Simulation summary

| Crystal | Symmetry | Case | Method | Result |
|---|---|---|---|---|
| L12 VPt₃(100) | - | terminated by half a plane of Pt, with VPt beneath | DFT (r2SCAN) | tensile surface stress averaged over directions 2.7 N/m |
| ordered MgSe₀.₅S₀.₅ | #166 | vacancy on the magnesium sublattice (VMg) | r2SCAN with HSE06 band edges | transition level above valence band (-1/-2) 0.72 eV; transition level below conduction band (-1/-2) 2.17 eV |